La5InS8 in #82; r2SCAN; volume: 24.5 Å^3/atom
Sr2CuF7 in #15; HSE06; theoretical energy band gap: 2.90 eV
SnVO(PO4) in #2; r2SCAN+U; C11: 152 GPa; C12: 41.9 GPa; C13: 52.4 GPa; C22: 206 GPa; C23: 31.4 GPa; C33: 146 GPa
PtGa2Al8 in #12; r2SCAN; worst-axis ρ_0λ: 19.9 ×10⁻¹⁶ Ω m²
Cs2LiSrBr5 in Cmc21; r2SCAN+rVV10; electron effective mass along the a axis: 0.35 mₑ; c-axis electron effective mass: 0.46 mₑ; b-axis electron effective mass: 0.52 mₑ
C12H17ClFNO in P21; r2SCAN+rVV10 shifted to the HSE06 gap; RI (long-wavelength limit): 1.68; electronic dielectric constant: 2.81; real part of the complex refractive index at 589 nm: 1.70; double refraction at long wavelengths: 0.144; birefringence at 589 nm: 0.160; Abbe's number: 36
ZrMn6GaGe5 in #187; r2SCAN; distance between the nearest manganese and germanium atoms: 2.51 Å; distance between the nearest manganese and gallium atoms: 2.53 Å; shortest Ge–Ge distance: 2.64 Å; distance between the nearest zirconium and germanium atoms: 2.76 Å
BaAg2Bi2 in #139; r2SCAN+rVV10; zz component of the Bi electric-field-gradient tensor in its principal axis system: 55.5 ×10²¹ V/m²; (V_xx − V_yy)/V_zz at the Bi site: 0.00; Bi quadrupolar coupling constant C_Q (absolute value): 566 MHz; maximum bismuth nuclear quadrupole resonance (NQR) frequency: 94.3 MHz
(NH4)2Zn5(HPO3)6·4H2O in #2; r2SCAN+rVV10; zz component of the N electric-field-gradient tensor in its principal axis system: 0.38 ×10²¹ V/m²; (V_xx − V_yy)/V_zz at the N site: 0.71; N quadrupolar coupling constant C_Q (absolute value): 0.189 MHz; maximum nitrogen nuclear quadrupole resonance (NQR) frequency: 0.175 MHz
C4H14O8P2Zn in C2/c; r2SCAN+rVV10; effective mass of electrons: 1.10 mₑ
potassium metaaluminate (KAlO2) in #227; r2SCAN shifted to the HSE06 gap; RI (long-wavelength limit): 1.56; electronic dielectric constant: 2.44; real part of the complex refractive index at 589 nm: 1.58; Abbe's number: 51; direct absorption edge (α = 1 μm⁻¹): 5.93 eV; theoretical offset of the absorption onset above the band gap: 1.37 eV; vs measured: refractive index = 1.603 (cubic, single crystal, at 589 nm)
Ca2RhO3 in #71; r2SCAN; mean Bader basin volume V_Bader of Ca: 11.5 Å3; mean Bader basin volume V_Bader of Rh: 15.6 Å3; mean Bader basin volume V_Bader of O: 13.0 Å3